LDA run on GaSe (gallium selenide) (I4/mcm), -2.4% uniaxial strain along [110] finished: calculated Eg = 0.00 eV; vs experiment: unstrained GaSe (layered): band gap = 2.05 eV
PET-OMAD-S+D3(BJ) (machine-learned potential) run on BiSb3Se4Te2 (R3m) finished: lowest Γ-point phonon frequency excluding acoustic modes (imaginary reported as negative) = 26.90 1/cm
PBE+U run on Co6OF11 (Amm2) finished: net magnetization = 0.06 μB per atom
MACE-MPA-0+D3(BJ) (machine-learned potential) run on B2NP (P-6m2) finished: formation energy per atom = 0.06 eV/atom